low-density a-InGaZnO<sub>4</sub> model with ρ = 5.53 g·cm⁻³, O atom (neighbours Ga at 1.82 Å (which has 4 O), Zn at 2.04 Å (5 O), In at 2.20 Å (5 O), Zn at 2.23 Å (3 O); 2.74 Å from the defect) at interstitial H (charge -1; as H on metal; nearest metals Zn at 1.6 Å, Zn at 2.0 Å, Zn at 2.6 Å, Ga at 3.1 Å and Ga at 3.2 Å)
functional: r2SCAN
remark: not checked against measurements; a learned potential made the glass; usually not the lowest form at this charge; without the cell's charged background, about 0.2 eV higher per unit of positive charge; with the core hole its sign may differ
initial-state O 1s binding-energy shift (relative to its element's mean in the defect-free film): -0.47 eV
initial-state O 1s binding-energy shift (relative to the same atom without the defect): -0.67 eV